When a free-standing (100) film of 6 cation layers cut from cubic (fluorite, Fm-3m) CeO2 (with 1 × (O replaced by 2 Cl) on each face per 29 Å² cell) is calculated with r2SCAN+rVV10 (remark: not checked against measurements), the (d_1,2 − d_bulk)/d_bulk for cation planes numbered from the surface (mean over both sides of the slab) is -1.0 %, the (d_2,3 − d_bulk)/d_bulk for cation planes numbered from the surface (mean over both sides of the slab) is 0.2 % and the (d_3,4 − d_bulk)/d_bulk for cation planes numbered from the surface (mean over both sides of the slab) is 0.0 %.
When interstitial H in amorphous In-Sn oxide (In:Sn = 5:1) is calculated with HSE06 (relaxed in HSE06) (remark: a learned potential made the glass; not checked against measurements; in r2SCAN it would probably ionise first at most sites; a larger cell would probably lower r2SCAN's barrier at some sites), the spread (1σ) over sites in the smallest single-hop diffusion barrier of H among the cations, charge state -1 is 0.47 eV.
When a Xe atom (bonded to Si of the surface) of reacted XeF2 (split into Xe (on Si) and 2 × F (on Si)) on bare β-Si3N4(0001) (coverage 0.67 per nm²) is calculated with PBEsol ΔSCF on r2SCAN+rVV10 geometries (remark: its lab check passed, but had no case like this; the surface is metastable, as it has a lower form; other products may be lower; less sure, as electrons probably drifted into a level that the hole pulls down), the Xe 3d5/2 BE (vs. E_vac of the adsorbate-free surface, one-point calibration to experiment) is 676.10 eV.
When the second Si–N cleavage intermediate of Si(NH2)2(OH)-NHSiH3 (SiN_x cluster model) in aqueous medium with HF as the attacking reagent (1 further explicit water, etchant at 1 mol/L, associative path; at this point: adduct) is calculated with ωB97M-V/SMD//B3LYP-D4, the Si–N(leaving group) Wiberg bond index is 0.38, the partial charge on the central Si from IAO population analysis is 1.79 e, the IAO charge on the leaving N is -0.94 e and the WBI of the newly formed Si–F bond is 0.54.
When the gas-phase protolysis SiH2I2 + PH3 → PH2SiHI2 + H2 is calculated with r2SCAN-D4//ωB97X-D3(BJ) (remark: the same calculation in ωB97M-V missed its lab check on activation energies), the ΔH‡(298 K) relative to separated reactants on the singlet surface is 193.4 kJ mol⁻¹.
When wurtzite GaN with 25% Zn and 25% Ge on the cation sublattice (zero external stress, random alloy modelled by one Ga24Zn12Ge12N48 SQS) is calculated with HSE06 (remark: not checked against measurements), the a is 3.192 Å and the unit-cell dimension along the c axis is 5.188 Å.
When substitutional Mn on the Sn site in rutile SnO2 (spin-polarized, total moment 4 μB at charge state +1 and 3 μB at charge state 0) is calculated with HSE06 (remark: from an extrapolated curve; such values missed their lab check), the ΔE_rel at q = +1, initial geometry q = 0 is 0.94 eV and the S (q = +1, from the q = 0 geometry) is 27.
We ran LDA on a (110)-oriented BaTiO3/BaZrO3 perovskite superlattice (3 and 1 cation planes in turn, stress-free, space group Pmm2, pseudocubic axes a ≤ b) (remark: the same calculation in r2SCAN+rVV10 missed its lab check; the cell is polar, so this may be a frozen ferroelectric's response) and found that its soft-mode wavenumber along a is 123 cm^-1, its soft phonon frequency for polarization along b is 123 cm^-1, its wavenumber of the soft transverse optical phonon polarised along c is 150 cm^-1, its fractional soft-mode contribution to ε_ion along a is 0.51, its relative contribution of the soft mode to the lattice dielectric constant along b is 0.51 and its fraction of the c-axis ionic permittivity due to the soft mode is 0.30.